Crystal & Space group & Case & Functional & Result \\
\hline
Hg$_{5}$Ga$_{2}$Ge$_{2}$Se$_{11}$ & P1, triclinic & - & DFT (r2SCAN) & average volume per atom 28.0 Å³ per atom \\
ordered BSe$_{0.5}$S$_{0.5}$ & R3m, rhombohedral & - & r2SCAN+rVV10 & average volume per atom 15.0 Å³ per atom \\
Sc$_{3}$IrC$_{4}$ & C2/m, monoclinic & - & DFT-PBE & ΔH$_{f}$ -0.51 eV per atom \\
Co$_{3}$VO$_{6}$ & R3, rhombohedral & - & r2SCAN+U & largest local moment 2.54 μB; magnetization 0.00 T; FM stabilisation energy against the most favourable competing order -10 meV per magnetic atom \\
RuRh$_{4}$Ga$_{5}$ & C2/m, monoclinic & - & DFT (r2SCAN) & ΔH$_{f}$ -0.69 eV per atom \\
La2O2Br & I4/mmm & - & r2SCAN+D3 & average volume per atom 21.6 Å³ per atom \\
SrCrO$_{3}$ & Pm$\bar{3}$m, cubic & - & r2SCAN+U & ρ$_{calc}$ 5.58 g/cc \\
KCo$_{2}$O$_{4}$ & I$\bar{4}$, tetragonal & - & r2SCAN+U & magnetic moment per atom 0.14 Bohr magnetons per atom \\
Na$_{2}$Mn$_{5}$O$_{10}$ & C2/m, monoclinic & - & r2SCAN+U & average volume per atom 11.3 Å³ per atom \\
Li$_{4}$MnCl$_{6}$F & I$\bar{4}$m2, tetragonal & - & DFT (r2SCAN) & magnetic moment per atom 0.33 Bohr magnetons per atom \\
Mn$_{2}$O$_{3}$ & Cc, monoclinic & - & r2SCAN+U & magnetic moment per atom 1.60 Bohr magnetons per atom \\
Al$_{2}$B$_{3}$O$_{6}$N & R3m, rhombohedral & - & hybrid DFT (HSE06) & theoretical band gap E$_{g}$ 7.81 eV \\
Ir$_{3}$Pt$_{2}$Cu$_{3}$ & P$\bar{6}$m2, hexagonal & - & DFT (r2SCAN) & magnetic moment per atom 0.00 Bohr magnetons per atom \\
ordered Ta$_{2.5}$Nb$_{0.5}$Mn$_{3}$C & I4$_{1}$md, tetragonal & - & DFT (r2SCAN) & magnetic moment per atom 0.32 Bohr magnetons per atom \\
YMgPt$_{2}$Sn & P3m1, trigonal & - & DFT-PBE & ΔH$_{f}$ -0.86 eV per atom \\
SrNi2Si & Pmmn & - & DFT-PBE & magnetic moment per atom 0.00 Bohr magnetons per atom \\
Y$_{2}$Fe$_{3}$Os & R$\bar{3}$m, rhombohedral & - & DFT-PBE & ρ$_{calc}$ 8.93 g/cc; ΔE vs. competing phases -18 meV atom⁻¹; cohesive energy E$_{c}$ 5.41 eV per atom; DOS at E$_{F}$ 0.69 per eV per atom \\
LuFe$_{3}$Co$_{2}$ & P6/mmm, hexagonal & - & DFT-PBE & ρ$_{calc}$ 9.06 g/cc; ΔE vs. competing phases 43 meV atom⁻¹; cohesive energy E$_{c}$ 4.93 eV per atom; DOS at E$_{F}$ 0.99 per eV per atom \\
KAgPo & Pnma, orthorhombic & - & r2SCAN+rVV10 & theoretical direct band gap 0.10 eV \\
Ca$_{3}$Hg$_{5}$Fe$_{2}$O$_{10}$ & Cm, monoclinic & - & r2SCAN+U & ΔH$_{f}$ -1.59 eV per atom \\
Ag$_{2}$CrO$_{2}$ & P$\bar{3}$m1, trigonal & - & r2SCAN+rVV10 & ρ$_{calc}$ 7.74 g/cc; ΔE vs. competing phases 8 meV atom⁻¹; cohesive energy E$_{c}$ 4.51 eV per atom; DOS at E$_{F}$ 0.35 per eV per atom \\
RbIF8 & I4mm & - & DFT (r2SCAN) & ρ$_{calc}$ 3.88 g/cc; ΔE vs. competing phases -55 meV atom⁻¹; cohesive energy E$_{c}$ 2.68 eV per atom \\
RbLiCrO$_{4}$ & P31c, trigonal & - & r2SCAN+U & magnetic moment per atom 0.00 Bohr magnetons per atom \\
BaHgO2 & P63/mmc & start: r²SCAN & G₀W₀@r2SCAN & minimum direct band gap E$_{g}$ (G0W0 on r2SCAN) 4.85 eV; lowest direct bandgap relative to the fundamental bandgap (one-shot GW from r2SCAN) 0.35 eV \\
NpTiO$_{5}$ & P222$_{1}$, orthorhombic & - & r2SCAN+rVV10 & magnetic moment per atom 0.00 Bohr magnetons per atom \\
CsKZrF$_{6}$ & F$\bar{4}$3m, cubic & - & r2SCAN0 & average volume per atom 21.8 Å³ per atom \\
Th$_{2}$TaVN$_{6}$ & P2$_{1}$/c, monoclinic & - & DFT (r2SCAN) & theoretical band gap E$_{g}$ 0.05 eV \\
Co$_{2}$Mn$_{3}$F$_{10}$ & C2/m, monoclinic & element: Mn & r2SCAN+U+V (U and V by linear response) & band gap calculated with r²SCAN+U+V 4.22 eV \\
Al3RhO6 & R32 & - & r2SCAN+rVV10 & ΔH$_{f}$ -2.72 eV per atom \\
Sr3Be2O5 & P21/c & - & hybrid DFT (HSE06) & theoretical direct band gap 5.43 eV; ρ$_{calc}$ 4.27 g/cc; ΔE vs. competing phases -2 meV atom⁻¹ \\
GdMgSn & I4/mmm, tetragonal & - & DFT (r2SCAN) & ρ$_{calc}$ 6.38 g/cc; ΔE vs. competing phases -59 meV atom⁻¹; cohesive energy E$_{c}$ 3.65 eV per atom; DOS at E$_{F}$ 0.33 per eV per atom \\
RbKO2 & Imm2 & - & QSGW & theoretical band gap E$_{g}$ 6.71 eV \\